Calculated properties

KPbF2Br in C2/c, #15 was studied in DFT-PBEsol, where its theoretical maximum bandgap in the neighbourhood of the Fermi energy equals 4.007 eV and its theoretical gap between the highest occupied and lowest unoccupied levels equals 4.007 eV.
Within hybrid DFT (HSE06), KBiTe2 in R-3m, #166 is found to have a theoretical band gap of 1.6 eV.